HSE06 predicts that an added P atom (bonded to 3 N at 1.62 to 1.66 Å; 2.0 Å into the amorphous Si3N4 from the interface) at a Si dangling bond (backed by three N) with P in place of the Si (charge +1; spin moment 1 μB; 2.0 Å into the amorphous Si3N4 from the interface) in a stack of SiO2/Si3N4 interface (remark: one small model of the interface) has a ground-state intrinsic atomic orbital (IAO) charge on the phosphorus atom of 1.42 e.